* free-standing Al2O3(001) (θ parent phase, C2/m, thickness of 6 cation layers), 2 NH3 adsorbed per side per 34 Å², (2×1) surface unit cell, indices of the 11.8 × 2.9 × 5.6 Å bulk cell: r2SCAN+rVV10 (remark: not checked against measurements) diagonal component of the surface stress tensor along the 5.81 Å cell edge (tension positive) -2.17 N/m, diagonal component of the surface stress tensor perpendicular to the 5.81 Å lattice vector (tension taken as positive) -0.88 N/m, abs. shear surface stress (along the 5.81 Å cell axis) 0.86 N/m
* a free-standing (010) film of 10 cation layers cut from β (C2/m) Ga2O3, indexed on a 12.2 × 3.0 × 5.8 Å cell, with 3 HCl taken up on each face per 69 Å² cell: r2SCAN+rVV10 (remark: not checked against measurements) diagonal component of the surface stress tensor along the 5.81 Å cell edge (tension positive) -0.74 N/m, diagonal component of the surface stress tensor perpendicular to the 5.81 Å lattice vector (tension taken as positive) -1.26 N/m, abs. shear surface stress (along the 5.81 Å cell axis) 0.24 N/m